Computed values

wurtzite Al0.75Sc0.25N with La on 2.08% of the cation sites, stress-free, one quasi-random Al35Sc12LaN48 cell, uniform polarization reversal through the layered hexagonal structure / r2SCAN+rVV10 / volume per cation site (at the transition state): 21.76 Å³ / c/a ratio (at the transition state): 1.279 / calculated band gap (at the transition state): 2.19 eV
[12̄10]-tilt symmetric grain boundary on (202̄3) in hcp-Ru / r2SCAN + Landauer transport (remark: this method missed its lab check; may not be converged) / specific resistance: 0.494 fΩ m² / mean electron reflection probability: 45.7 % / Landauer conductance per area: 0.9260 ×10¹⁵ S/m²